Simulation summary

| Crystal | Case | Method | Remark | Result |
|---|---|---|---|---|
| amorphous In-Ga-Zn oxide (In:Ga:Zn = 5:1:3) | In atom (bonded to 5 O; 3.53 Å from the defect) at an O vacancy (charge +2; the missing O was bonded to 3 In and 1 Zn; nearest metals Zn at 2.2 Å, In at 2.4 Å, In at 2.5 Å, In at 2.6 Å and In at 3.0 Å) | HSE06 on r²SCAN geometries | such values missed their lab check, which had only other elements; a learned potential made the glass | ¹¹⁵In quadrupolar coupling constant C_Q 167 MHz |
| amorphous In-Ga-Zn oxide (In:Ga:Zn = 10:1:1) | In atom (bonded to 6 O at 2.12 to 2.50 Å) (the lower in coupling of 2 such), defect-free, quenched sample 6 | LAK on r²SCAN geometries | such values missed their lab check, which had only other elements; a learned potential made the glass | ¹¹⁵In quadrupolar coupling constant C_Q -241 MHz |
| amorphous In-Ga-O with In:Ga = 3:1 | In atom (bonded to 5 O; to 4 O without the defect; 3.90 Å from the defect) at an O vacancy holding one H (charge -1; as H on metal; the missing O was bonded to 2 In and 2 Ga; nearest metals Ga at 1.8 Å, In at 2.3 Å, In at 2.6 Å, Ga at 3.4 Å and Ga at 3.5 Å) | r²SCAN | such values missed their lab check, which had only other elements; a learned potential made the glass; the structure isn't a minimum in HSE06; it may ionize in a larger cell; metals trap two of the electrons, and in HSE06 such forms are almost never as stable as charge +1; includes a lasting rearrangement of the glass | ¹¹⁵In quadrupolar coupling constant C_Q -147 MHz; EFG asymmetry parameter η 0.28 |
| amorphous In2O3 | In atom (bonded to 5 O; 3.16 Å from the defect) at interstitial H (charge +1; as a hydroxyl; nearest metals In at 2.6 Å, In at 2.7 Å, In at 2.7 Å, In at 2.9 Å and In at 2.9 Å) | LAK on r²SCAN geometries | such values missed their lab check, which had only other elements; a learned potential made the glass | ¹¹⁵In quadrupolar coupling constant C_Q 270 MHz |
| amorphous In-Zn-O with In:Zn = 5:1 | In atom (bonded to 5 O; to 6 O without the defect; 2.80 Å from the defect) at an O vacancy holding one H (charge -1; as H on metal; the missing O was bonded to 4 In; nearest metals In at 1.9 Å, In at 2.0 Å, In at 2.3 Å, In at 2.9 Å and Zn at 3.7 Å) | HSE06 on r²SCAN geometries | such values missed their lab check, which had only other elements; a learned potential made the glass; it may ionize in a larger cell; metals trap two of the electrons, and in HSE06 such forms are almost never as stable as charge +1 | ¹¹⁵In quadrupolar coupling constant C_Q 236 MHz |
| amorphous In-Ga-O with In:Ga = 1:1 | In atom (bonded to 6 O; 3.99 Å from the defect) at an O vacancy (charge 0; the missing O was bonded to 2 In and 2 Ga; nearest metals Ga at 1.3 Å, In at 1.9 Å, In at 2.2 Å, Ga at 2.6 Å and Ga at 3.6 Å) | LAK on r²SCAN geometries | such values missed their lab check, which had only other elements; a learned potential made the glass; the sign means little, as η is near 1 | ¹¹⁵In quadrupolar coupling constant C_Q 246 MHz |
| amorphous indium gallium zinc oxide with an atomic ratio of In:Ga:Zn = 1:4:1 | In atom (bonded to 6 O; 2.78 Å from the defect) at interstitial H (charge +1; as a hydroxyl; nearest metals Ga at 2.4 Å, In at 2.8 Å, Ga at 2.8 Å, Ga at 3.0 Å and In at 3.1 Å) | LAK on r²SCAN geometries | such values missed their lab check, which had only other elements; a learned potential made the glass | ¹¹⁵In quadrupolar coupling constant C_Q 220 MHz |
| amorphous indium gallium zinc oxide with an atomic ratio of In:Ga:Zn = 2:3:1 | In atom (bonded to 6 O; to 4 O without the defect; 2.61 Å from the defect) at interstitial H (charge +1; as a hydroxyl; nearest metals Ga at 2.5 Å, In at 2.6 Å, Zn at 2.7 Å, In at 2.8 Å and Ga at 2.8 Å) | HSE06 on r²SCAN geometries | such values missed their lab check, which had only other elements; a learned potential made the glass | ¹¹⁵In quadrupolar coupling constant C_Q -280 MHz |
| a-InGaZnO4 (cooling rate 3 K/ps) | In atom (bonded to 5 O; 3.16 Å from the defect) at an O vacancy (charge +2; the missing O was bonded to 1 In and 1 Ga; nearest metals In at 2.3 Å, Zn at 2.9 Å, Ga at 3.1 Å, In at 3.2 Å and In at 3.3 Å) | HSE06 on r²SCAN geometries | such values missed their lab check, which had only other elements; a learned potential made the glass; includes a lasting rearrangement of the glass | ¹¹⁵In quadrupolar coupling constant C_Q 245 MHz |
| amorphous In-Zn-O with In:Zn = 2:1 | In atom (neighbours O at 2.09, 2.16, 2.19, 2.23 and 2.32 Å; H at 1.87 Å; nearest metal In at 3.00 Å; 1.87 Å from the defect) at interstitial H (charge -1; as H on metal; nearest metals In at 1.9 Å, In at 1.9 Å, In at 2.5 Å, In at 3.1 Å and In at 3.4 Å) | HSE06 on r²SCAN geometries | such values missed their lab check, which had only other elements; a learned potential made the glass; the structure isn't a minimum in HSE06; usually not the lowest form at this charge; includes a lasting rearrangement of the glass | ¹¹⁵In quadrupolar coupling constant C_Q -171 MHz; EFG asymmetry parameter η 0.76 |
| amorphous In-Zn-O with In:Zn = 1:3 | In atom (bonded to 5 O; 3.80 Å from the defect) at interstitial H (charge -1; as H on metal; nearest metals Zn at 1.6 Å, Zn at 2.4 Å, Zn at 2.4 Å, Zn at 2.7 Å and Zn at 3.2 Å) | HSE06 on r²SCAN geometries | such values missed their lab check, which had only other elements; a learned potential made the glass; usually not the lowest form at this charge; includes a lasting rearrangement of the glass; the sign means little, as η is near 1 | ¹¹⁵In quadrupolar coupling constant C_Q 351 MHz |
| amorphous indium gallium zinc oxide with an atomic ratio of In:Ga:Zn = 3:2:1 | In atom (bonded to 5 O; 3.17 Å from the defect) at an O vacancy holding two H (charge 0; as two H on metals; the missing O was bonded to 1 In, 1 Ga and 1 Zn; nearest metals Ga at 1.8 Å, Zn at 1.9 Å, In at 2.2 Å, Ga at 3.2 Å and Ga at 3.5 Å) | HSE06 on r²SCAN geometries | such values missed their lab check, which had only other elements; a learned potential made the glass | ¹¹⁵In quadrupolar coupling constant C_Q -260 MHz |